Computed values

gaseous SiH3(OSiMe3), name: (trimethylsiloxy)silane by ωB97M-V without VV10//ωB97X-D3(BJ) (remark: not checked against measurements) -> isotropic static electronic polarizability 13.6 Å³
gaseous RuO3F2, name: difluorotrioxoruthenium by ωB97M-V without VV10//ωB97X-D3(BJ) (remark: not checked against measurements; spin-contaminated) -> isotropic static electronic polarizability 7.91 Å³